- monoclinic GaInO2 [C2/c]: DFT (PBEsol) enthalpy of formation -1.30 eV per atom
- AgAlSe2O8 [C2/m]: MACE-MPA-0 (machine-learned potential) enthalpy of formation -1.21 eV per atom
- CrFePd8Au2 [Fmmm]: r2SCAN meta-GGA (remark: not the ground state) enthalpy of formation -0.10 eV per atom
- ZrWO4 [Cmmm]: r2SCAN meta-GGA (remark: doubtful) enthalpy of formation -2.65 eV per atom